Calculated properties

Sr4RhPd (space group C2/c) | r2SCAN | Sr 4d partial density of states at the Fermi level per eV per Sr atom 0.50 | Rh 4d partial density of states at the Fermi level per eV per Rh atom 0.24 | Pd 4d partial density of states at the Fermi level per eV per Pd atom 0.089
MgAgZn (space group Immm) | r2SCAN | Ag 4d partial density of states at the Fermi level per eV per Ag atom 0.030 | Zn 3d partial density of states at the Fermi level per eV per Zn atom 0.005